First-principles data

r²SCAN+rVV10 gives the ligand transfer F* + SiHCl(CH3)2 → Cl* + SiHF(CH3)2, which hands Cl to a top Sn atom (originally bonded to 6 F) on (001) facet of SnF$_4$ (lateral cell area of 1.65 nm²) a length of the newly formed Cl-Sn bond in the product of 2.27 Å.

r²SCAN+rVV10 gives the ligand transfer O* + SOCl2 → O-SOCl* + Cl*, which hands Cl to a top Sn atom (originally bonded to 5 O) on (110)-oriented rutile SnO$_2$ with a bare surface (lateral cell area of 1.29 nm²) (remark: sensitive to the slab's thickness) a length of the newly formed Cl-Sn bond in the product of 2.36 Å and a length of the newly formed S-O bond in the product of 1.57 Å.